First-principles data

RPBE on r2SCAN geometries gives Na_Zr substitutional defect in amorphous Zr41Si11N48 (mean over sites) (remark: not checked against measurements; a learned potential made the glass; other atoms move most in some hops; some hops don't start from their lowest state; sites were chosen for an easy hop of the host's atom) a barrier to hop into a neighbouring Zr vacancy of 0.37 eV.